Simulation summary

individual hafnium adatom on the surface of monolayer 1T-HfS2 by rev-vdW-DF2 (remark: the same calculation in r2SCAN+rVV10 missed its lab check on barriers) → lowest hopping diffusion barrier 0.786 eV
one adsorbed Sn atom on an Cu(111) substrate by r²SCAN+rVV10 (remark: this method missed its lab check on barriers) → lowest hopping diffusion barrier 0.047 eV
single Mo adatom on the Al(111) surface whose outermost layer is one-quarter In by GGA-PBEsol (remark: not checked against measurements; a lower route may have been missed; a lower site may have been missed; the adatom is metastable, as it's lower once it enters or rearranges the surface; functionals disagree on its spin; the added element's arrangement is assumed) → lowest hopping diffusion barrier 0.687 eV
one adsorbed Nb atom on an Re(0001) substrate by RPBE (remark: the same calculation in r2SCAN+rVV10 missed its lab check on barriers) → lowest hopping diffusion barrier 0.206 eV
individual lead adatom on the surface of monolayer 1T-SnS2 by HSE06//r²SCAN+rVV10 (remark: the same calculation in r2SCAN+rVV10 missed its lab check on barriers; may depend on the cell and k-mesh) → lowest hopping diffusion barrier 0.543 eV
one adsorbed N atom on an Nb(110) substrate by r²SCAN+rVV10 (remark: this method missed its lab check on barriers) → lowest hopping diffusion barrier 1.281 eV
one adsorbed Cl atom on an Ir(110) substrate by RPBE (remark: the same calculation in r2SCAN+rVV10 missed its lab check on barriers) → lowest hopping diffusion barrier 0.201 eV
one adsorbed Ge atom on an Rh(111) substrate by GGA-PBEsol (remark: the same calculation in r2SCAN+rVV10 missed its lab check on barriers) → lowest hopping diffusion barrier 0.212 eV